Computed values

m-HfO2, Sr_Hf–Li_i, q = 0, S = 1/2, approximately C1 symmetry / hybrid DFT (HSE06) (remark: this charge is never the stable one) / total spin population on the Hf atoms -0.03 electrons / total spin population on the Li atoms 0.00 electrons / total spin population on the O atoms 1.02 electrons / total spin population on the Sr atoms 0.01 electrons